First-principles data

LDA gives fluorite-type Ga₂Pt (Fm3̄m) ((110) biaxial strain, ε∥ = +2%, ε⊥ = 0) a calculated bandgap of 0.00 eV. As measured, unstrained Ga2Pt (CaF2 type, Fm-3m) has a band gap of 0 eV (a metal, no gap).